First-principles data

r2SCAN predicts that a (101)-oriented surface of Ni₅GaAl₂ (space group No. 139) (spin polarisation off) has a surface formation energy of 2.02 J/m^2.
r2SCAN gives a (112̄2)-oriented surface of hexagonal ZrO (space group No. 189) a surface formation energy of 1.77 J/m^2.
r2SCAN predicts that a (100)-oriented surface of Sc₁₆RuAl₄₇ (space group No. 139) has a surface formation energy of 1.55 J/m^2.
r2SCAN predicts that a (112̄1)-oriented surface of SmCdGa (space group No. 189) has a surface formation energy of 1.13 J/m^2.
r2SCAN predicts that the (100) surface of Hf3ZrO8 (space group P-4m2) has a surface formation energy of 1.14 J/m^2.
r2SCAN predicts that a (211)-oriented surface of MgAs₂ (space group No. 98) (remark: may be polar) has a surface formation energy of 0.66 J/m^2.
r2SCAN+rVV10 predicts that the (001) surface of Ba2Sb3 (space group P21/c) (remark: may be polar) has a surface formation energy of 0.60 J/m^2.
r2SCAN gives the (112) surface of WCoSi (space group Pnma) a surface formation energy of 2.44 J/m^2.